Within harmonic transition-state theory on r2SCAN+rVV10//rev-vdW-DF2, Ta(CH3O)4(NH)* dissociation into Ta(CH3O)3(NH)* + CH3O* on the nitrogen-terminated (10-11) surface of ε-TaN (remark: the same calculation in rev-vdW-DF2 missed its lab check on barriers; the barrier may be too low, as DFT didn't follow the whole path) is found to have a 200 °C forward rate constant, log10(k/s⁻¹) of 12.0, a 300 °C forward rate constant, log10(k/s⁻¹) of 12.2, a 400 °C forward rate constant, log10(k/s⁻¹) of 12.4 and a log10 of the site-normalized backward rate constant in s⁻¹ at unit coverages, 300 °C of 1.1.

CH3OH(ad) → CH2OH(ad) + H(ad) on Cp/Ru(10-15) (Cp precoverage 1.8 × 10¹⁴ cm⁻²) (1.69 nm² cell) was studied in harmonic transition-state theory on rev-vdW-DF2 (remark: this method missed its lab check on clean surfaces' barriers; the barrier may be too high, as the path starts above the reactants' lowest state), where its 200 °C forward rate constant, log10(k/s⁻¹) equals 6.0, its 300 °C forward rate constant, log10(k/s⁻¹) equals 7.0, its 400 °C forward rate constant, log10(k/s⁻¹) equals 7.7 and its log10 of the site-normalized backward rate constant in s⁻¹ at unit coverages, 300 °C equals 3.4.

Within harmonic transition-state theory on r2SCAN+rVV10//rev-vdW-DF2, the reaction Rh(CH2CHCHCH2)(Cp)* → Rh(CH2CHCHCH)(Cp)* + H* on Rh(100) (remark: the same calculation in rev-vdW-DF2 missed its lab check on barriers; an adsorbate's ring lies on the surface, and has nearly left its metal; it probably has a faster way to split) is found to have a 200 °C forward rate constant, log10(k/s⁻¹) of 6.1, a 300 °C forward rate constant, log10(k/s⁻¹) of 7.3, a 400 °C forward rate constant, log10(k/s⁻¹) of 8.2 and a log10 of the site-normalized backward rate constant in s⁻¹ at unit coverages, 300 °C of 3.1.

Within harmonic transition-state theory on rev-vdW-DF2, the reaction SiCl4* → SiCl3* + Cl* on Si-terminated NiSi2(111) precovered with 3.5 CH3 per nm² (1.15 nm² cell) (remark: this method missed its lab check on clean surfaces' barriers; the saddle is mainly another motion than the bond's breaking) is found to have a 200 °C forward rate constant, log10(k/s⁻¹) of 2.9, a 300 °C forward rate constant, log10(k/s⁻¹) of 4.6, a 400 °C forward rate constant, log10(k/s⁻¹) of 5.7, a log10 of the site-normalized backward rate constant in s⁻¹ at unit coverages, 300 °C of -2.9 and a log10 of the unblocked reaction probability per gas-surface encounter at 300 °C (no blocking by the layer) of -7.7.

Within harmonic transition-state theory on r2SCAN+rVV10//rev-vdW-DF2, the reaction HCO* → CH* + O* on Al/Cu-terminated η2-CuAl(001) (axes b < c < a) (remark: the same calculation in rev-vdW-DF2 missed its lab check on barriers) is found to have a 200 °C forward rate constant, log10(k/s⁻¹) of 5.9, a 300 °C forward rate constant, log10(k/s⁻¹) of 7.1, a 400 °C forward rate constant, log10(k/s⁻¹) of 7.9 and a log10 of the site-normalized backward rate constant in s⁻¹ at unit coverages, 300 °C of -1.8.

Within harmonic transition-state theory on rev-vdW-DF2, the reaction Hf(NH2)CpCl3* → HfCpCl3* + NH2* on Hf/N-terminated HfN(100) (remark: this method missed its lab check on barriers) is found to have a 200 °C forward rate constant, log10(k/s⁻¹) of 1.6, a 300 °C forward rate constant, log10(k/s⁻¹) of 3.5, a 400 °C forward rate constant, log10(k/s⁻¹) of 4.8 and a log10 of the site-normalized backward rate constant in s⁻¹ at unit coverages, 300 °C of 4.9.

Within harmonic transition-state theory on rev-vdW-DF2, *SiFI2 → *SiI2 + *F on Mo5Si3(110) (Si-terminated) (remark: this method missed its lab check on barriers) is found to have a 200 °C forward rate constant, log10(k/s⁻¹) of 4.2, a 300 °C forward rate constant, log10(k/s⁻¹) of 5.7, a 400 °C forward rate constant, log10(k/s⁻¹) of 6.7 and a log10 of the site-normalized backward rate constant in s⁻¹ at unit coverages, 300 °C of 5.9.

Within harmonic transition-state theory on r2SCAN+rVV10//rev-vdW-DF2, bond cleavage in adsorbed CH3Br yielding CH3* + Br* on the Mo/Si termination of tetragonal MoSi2(110) (remark: the same calculation in rev-vdW-DF2 missed its lab check on barriers) is found to have a 200 °C forward rate constant, log10(k/s⁻¹) of 4.0, a 300 °C forward rate constant, log10(k/s⁻¹) of 5.6, a 400 °C forward rate constant, log10(k/s⁻¹) of 6.7, a log10 of the site-normalized backward rate constant in s⁻¹ at unit coverages, 300 °C of -4.4 and a log10 of the reaction probability per incident gas molecule at 300 °C of -2.4.

Within harmonic transition-state theory on optB88-vdW//rev-vdW-DF2, the elementary step CH3OH(ad) → CH3O(ad) + H(ad) on acac-modified Ir(111) (ligand density 1.9 nm⁻²) (1.61 nm² cell, acac: acetylacetonate) (remark: the same calculation in rev-vdW-DF2 missed its lab check on clean surfaces' barriers; the barrier may be too high, as the path starts above the reactants' lowest state) is found to have a 200 °C forward rate constant, log10(k/s⁻¹) of 6.8, a 300 °C forward rate constant, log10(k/s⁻¹) of 7.9, a 400 °C forward rate constant, log10(k/s⁻¹) of 8.7 and a log10 of the site-normalized backward rate constant in s⁻¹ at unit coverages, 300 °C of 7.5.

(CH3)2NNH2* dissociation into N(CH3)2* and NH2* on Mo(110) with 2.9 preadsorbed (CH3)3CN per nm² (1.75 nm² cell) was studied in harmonic transition-state theory on optB88-vdW//rev-vdW-DF2 (remark: the same calculation in rev-vdW-DF2 missed its lab check on clean surfaces' barriers; may be too fast, as any rise to the separated fragments isn't counted), where its 200 °C forward rate constant, log10(k/s⁻¹) equals 9.1, its 300 °C forward rate constant, log10(k/s⁻¹) equals 9.7 and its 400 °C forward rate constant, log10(k/s⁻¹) equals 10.1.

chlorine loss from adsorbed Si$_2$Cl$_6$ (Si$_2$Cl$_6$* → SiCl$_2$SiCl$_3$* + Cl*) on the Ni/Si-terminated NiSi(010) slab with bulk axes b < a < c was studied in harmonic transition-state theory on optB88-vdW//rev-vdW-DF2 (remark: the same calculation in rev-vdW-DF2 missed its lab check on barriers; DFT didn't follow the whole path), where its 200 °C forward rate constant, log10(k/s⁻¹) equals 8.6, its 300 °C forward rate constant, log10(k/s⁻¹) equals 9.2, its 400 °C forward rate constant, log10(k/s⁻¹) equals 9.7, its log10 of the site-normalized backward rate constant in s⁻¹ at unit coverages, 300 °C equals -2.2 and its log10 of the reaction probability per incident gas molecule at 300 °C equals -2.0.

Zr(CH3O)(CH3)* → Zr(CH3O)* + CH3* on D0₂₃ ZrAl3(110) (Al-terminated) was studied in harmonic transition-state theory on RPBE//rev-vdW-DF2 (remark: the saddle has no imaginary mode on a rigid slab), where its 200 °C forward rate constant, log10(k/s⁻¹) equals 6.1, its 300 °C forward rate constant, log10(k/s⁻¹) equals 7.3, its 400 °C forward rate constant, log10(k/s⁻¹) equals 8.2 and its log10 of the site-normalized backward rate constant in s⁻¹ at unit coverages, 300 °C equals 6.8.

Within harmonic transition-state theory on RPBE//rev-vdW-DF2, the reaction Ti(CH3)Cp2* → TiCp2* + CH3* on Si/Ti-terminated Ti5Si3(0001) (remark: the program warned about an electronic state; an adsorbate's ring lies on the surface, and has nearly left its metal) is found to have a 200 °C forward rate constant, log10(k/s⁻¹) of 7.5, a 300 °C forward rate constant, log10(k/s⁻¹) of 8.6 and a 400 °C forward rate constant, log10(k/s⁻¹) of 9.3.

Within harmonic transition-state theory on RPBE//rev-vdW-DF2, the loss of the CH3CH(CH2)CH3 ligand from Al(CH3CH(CH2)CH3)F2* to form AlF2* and CH3CH(CH2)CH3* on the Al-terminated (100) surface of NiAl is found to have a 200 °C forward rate constant, log10(k/s⁻¹) of 3.6, a 300 °C forward rate constant, log10(k/s⁻¹) of 5.2, a 400 °C forward rate constant, log10(k/s⁻¹) of 6.3, a log10 of the site-normalized backward rate constant in s⁻¹ at unit coverages, 300 °C of 5.2 and a log10 of the reaction probability per incident gas molecule at 300 °C of 0.0.

Within harmonic transition-state theory on RPBE//rev-vdW-DF2, SiCl2CH3* → CH3* + SiCl2* on the Sc/Si-terminated ScSi(010) surface (lattice parameters c < a < b) (remark: only an estimate, as no saddle converged) is found to have a 200 °C forward rate constant, log10(k/s⁻¹) of 6.0, a 300 °C forward rate constant, log10(k/s⁻¹) of 7.4, a 400 °C forward rate constant, log10(k/s⁻¹) of 8.4 and a log10 of the site-normalized backward rate constant in s⁻¹ at unit coverages, 300 °C of 9.7.

Within harmonic transition-state theory on optB88-vdW//rev-vdW-DF2, the elementary step SiClOCH3(ad) → CH3O(ad) + SiCl(ad) on HfSi(210) terminated by Si atoms (axis order b < c < a) (remark: the same calculation in rev-vdW-DF2 missed its lab check on barriers) is found to have a 200 °C forward rate constant, log10(k/s⁻¹) of 7.5, a 300 °C forward rate constant, log10(k/s⁻¹) of 8.5, a 400 °C forward rate constant, log10(k/s⁻¹) of 9.2 and a log10 of the site-normalized backward rate constant in s⁻¹ at unit coverages, 300 °C of 7.1.